[r²SCAN shifted to the HSE06 gap] Th2N2S (P-3m1): refractive index at 589 nm (across c) = 2.73, refractive index at 589 nm (along c) = 2.71
[r²SCAN+rVV10 shifted to the HSE06 gap] Na3TlPa2Te6 (C2/m, #12): refractive index at 589 nm (at 35° from c) = 2.74, refractive index at 589 nm (at 7° from b) = 3.04, refractive index at 589 nm (at 46° from a) = 3.19